## In2MgGeP4 in I-4, #82
HSE results
cell volume per atom: 23.8 Å³ per atom

## Be2Si5H10 in P-1, #2
r²SCAN results
cell volume per atom: 17.5 Å³ per atom

## AlC2P in Pmc2_1, #26
r²SCAN results
formation enthalpy: -0.09 eV per atom

## BiIn2Se in I4_1/amd, #141
G₀W₀@r²SCAN results
hot-electron lifetime at 2 eV (G0W0): 10.5 fs
electron IMFP at 2 eV (G0W0): 6.4 nm
electron IMFP at 5 eV (G0W0): 2.3 nm
τ_h at 2 eV (G₀W₀): 7.5 fs
G0W0 hole inelastic mean free path at 2 eV: 3.9 nm

## BeAu2 in I4/mmm, #139, (105) facet
DFT-LDA results
surface energy γ: 1.34 J/m2

## NaBiTeSe in R3m, temperature: 300, bands: hse06, carriers: holes, doping: 19
strained cells' stresses (r²SCAN+rVV10) results
longitudinal elastic stiffness given to AMSET: 64 GPa

## RbTlZnSiTe4 in I222, (110) surface
r²SCAN results
ionization energy: 3.90 eV

## BiPd2Sm in Fm-3m, #225, compare: mixture
RPBE against the same mixture results
ΔE_RPBE vs. competing-phase mixture: 75 meV per atom

## WScC2 in P6_3/mmc, #194
r²SCAN, for the best-conducting or the mean polarisation results
remark: above a zero of ε1 at 1.06 eV that is too damped to count
lowest plasmon excitation energy (polarization-averaged or polarized along the best-conducting direction): 17.12 eV

## AlTiB2O6 in R-3, #148, temperature: 300
Boltzmann equation in r²SCAN+U results
mean relative phonon linewidth at 300 K (BTE, r2SCAN+U): 0.70 %
κ_C/(κ_P + κ_C) at T = 300 K (r2SCAN+U phonon BTE): 1.17 %

## Na3SbSeS3 in R3c, #161
r²SCAN+rVV10 results
min. optical phonon freq. (Γ point): 62 cm-1
highest optical phonon frequency for q → 0 including the nonanalytic term: 401 cm-1
average frequency of the IR-active modes: 109 cm-1

## FeKOS in Cmcm, #63, temperature: 300
HSE results
remark: without scattering by spins
HSE06 BTE lattice thermal conductivity κ_L in the best-conducting direction at 300 K: 5.53 W/m·K
average isotopically pure lattice thermal conductivity at 300 K (BTE, HSE06): 3.00 W/m·K
κ_L along a at 300 K (HSE06, BTE): 2.48 W/m·K
bb component of the lattice thermal conductivity tensor at 300 K (BTE with HSE06 force constants): 0.94 W/m·K
lattice thermal cond. κ_latt ∥ c (T = 300 K, HSE06, Boltzmann eq.): 5.53 W/m·K

## Al4Be16Rh3Ni in P-43m, #215
r²SCAN results
electrical resistivity of a square nanowire 8 nm wide at 300 K (r2SCAN): 81.5 μΩ·cm

## Ge3SiO8 in Immm, #71
HSE results
theoretical energy gap: 4.47 eV

## CaAl2Si2-type Mg2BaAs2 in P-3m1, #164, temperature: 300, bands: hse06, carriers: holes, doping: 19
r²SCAN's bands fitted to HSE06's (with spin-orbit coupling) results
bandgap of the input band structure (HSE06 with SOC): 1.57 eV

## Al22Cu10Li29Na3 in I-43m, #217
r²SCAN results
elastic shear modulus: 38 GPa
modulus of elasticity in tension: 92 GPa

## Sn3Ge in Pmc2_1, #26, temperature: 300, bands: hse06, doping: 20
Boltzmann transport with scattering in proportion to the density of states (r²SCAN's bands fitted to HSE06's, with spin-orbit coupling) results
n-type Seebeck coefficient S (n = 10²⁰ cm⁻³, T = 300 K, scattering rate ∝ DOS): -34 uV/K
thermoelectric power for 10²⁰ holes/cm³ at 300 K in the DOS scattering model: 26 uV/K

## La3Bi in Pm-3m
r²SCAN results
cell volume per atom: 32.5 Å³ per atom

## Tl2O in Fd-3m
r²SCAN results
bulk modulus K: 32 GPa

## AlAuLi2Sb2 in Pna2_1, #33
HSE results
formation enthalpy: -0.46 eV per atom

## HfMgN2 in I4_1/amd, #141
HSE results
formation enthalpy: -1.54 eV per atom

## LiMnN2 in I-42d
r²SCAN results
formation enthalpy: -0.41 eV per atom

## AlN in Fm-3m
Boltzmann equation in r²SCAN+rVV10 results
coherence fraction κ_C/(κ_P + κ_C) at 300 K from r2SCAN BTE calculations: 0.75 %
lattice thermal conductivity anisotropy ratio κ_max/κ_min at 300 K (BTE, r2SCAN): 1.00
minimum over directions of the lattice thermal conductivity κ_l at 300 K from r2SCAN Boltzmann transport: 79.38 W/m·K
mean phonon Γ/ω at 300 K (r2SCAN BTE): 0.76 %
orientation-averaged phonon thermal conductivity at 300 K from r²SCAN Boltzmann transport calculations: 79.38 W/m·K
average κ_lat (r2SCAN+vdW, 300 K, grain size 20 nm): 23.3 W/m·K
lab value: AlN (phase not stated): thermal conductivity = 173.2 W/(m K) (ceramic, sintered at 5 GPa, then annealed at 5 GPa, 970 C, 2 h; contains grain-boundary phase; density 3.318 g/cm3)

## Zr9Mg3C2N10 in P31m, #157
r²SCAN, from the optical spectrum results
ω_p,intra: 3.06 eV